Computed values

At the r2SCAN meta-GGA level, Ga_i in amorphous Y2O3 (mean over cells' lowest sites) (remark: not checked against measurements; a learned potential made the glass; a charge between them is left out, as it didn't stay on the guest) shows a transition level above valence band (+3/+1) of 2.70 eV.
At the r2SCAN with HSE06 band edges level, Zr on Al's site in MgAl2O4 spinel [Fd-3m] (remark: less sure for a partly filled d or f shell; the host's gap may be too narrow; this method missed its lab check) shows a transition level above valence band (+1/0) of 5.80 eV, a transition level below conduction band (+1/0) of 1.38 eV, a transition level above valence band (0/-1) of 6.68 eV and a transition level below conduction band (0/-1) of 0.50 eV.
According to r2SCAN+rVV10 with HSE06 band edges, Mg-site W in MgZnSe2 [P-4m2, no. 115] (an ordered alloy) (remark: spin-orbit coupling matters here, and is left out; less sure for a partly filled d or f shell; a charge may not be stable; an unsure finite-size correction; the host's gap may be too narrow) has a transition level above valence band (+3/+2) of 0.03 eV and a transition level below conduction band (+3/+2) of 2.92 eV.
At the DD-r2SCAN level, Al-site As in α-aluminum(III) oxide (net spin 1 μB at charge -1 and 0 μB at charge -2) shows a transition level above valence band (-1/-2) of 7.46 eV and a transition level below conduction band (-1/-2) of 2.69 eV.
According to HISS, a Si-vacancy complex (Vac_{Ge}–Si_{Ge}) in Ge (germanium) (net spin 2 μB at charge -2 and 1 μB at charge -3) (remark: the spin is unsure; the pair isn't bound at some charges; this method missed its lab check) has a transition level above valence band (-2/-3) of 0.78 eV and a transition level below conduction band (-2/-3) of 0.28 eV.
At the DD-RSH-CAM level, Ti-site Mo in rhombohedral barium metatitanate (remark: less sure for a partly filled d or f shell) shows a transition level above valence band (+2/+1) of 2.93 eV and a transition level below conduction band (+2/+1) of 2.26 eV.
According to HSE06 hybrid DFT, Pd in an interstitial position in MgZn3Se4 [P-43m, no. 215] (an ordered alloy) (remark: a lower state may be missing; less sure for a partly filled d or f shell; the host's gap may be too narrow; this method missed its lab check) has a transition level above valence band (+1/0) of 0.80 eV and a transition level below conduction band (+1/0) of 1.84 eV.
According to HSE06 hybrid DFT, interstitial B in cubic Y2O3 [Ia-3] (remark: a lower state may be missing; a charge may not be stable; the host's gap may be too narrow; this method missed its lab check) has a transition level above valence band (0/-1) of 4.94 eV, a transition level below conduction band (0/-1) of 0.71 eV, a transition level above valence band (-1/-2) of 5.04 eV and a transition level below conduction band (-1/-2) of 0.61 eV.